## BaCa2Zn2 in Cmmm
r²SCAN results
volume per atom: 33.5 Å^3/atom

## Mg16Si8C in Pm, spin-paired calculation
r²SCAN results
volume per atom: 18.9 Å^3/atom

## Hg4Se3S in P3221
r²SCAN+rVV10 results
volume per atom: 25.6 Å^3/atom

## PbLiKF6 in P-31c
PBE0 results
volume per atom: 16.7 Å^3/atom